{"formula": "PrHCl2", "sg": "P63/mmc, #194", "xc": "optB86b-vdW", "remark": "4f moments left out", "net moment of a free layer [μB per nm²]": 0}
{"formula": "Tb2O2ICl", "sg": "P4mm, #99", "xc": "optB86b-vdW", "remark": "4f moments left out", "net moment of a free layer [μB per nm²]": 0}